r²SCAN predicts that a nearest-neighbor Si_Hf–N_i pair in monoclinic HfO2 has a metastable transition level (5+/4+) above Ev of -0.03 eV, a metastable transition level (4+/3+) above Ev of -0.60 eV, a metastable donor level (1+/0) above Ev of 1.94 eV, a metastable acceptor level (0/1-) above Ev of 1.70 eV and a metastable double acceptor level (1-/2-) above Ev of 3.95 eV.